- (112̄6)-oriented Cu1 I1 Te1 Zn1 surface in R3m, No. 160: r2SCAN+rVV10 (remark: perhaps lowered by a distortion) surface energy 0.41 J/m²
- Lu7 O48 Sb1 Sn1 W11 in P1, No. 1, neutral O-site vacancy: r2SCAN change of the net moment by a vacancy 0.00 μB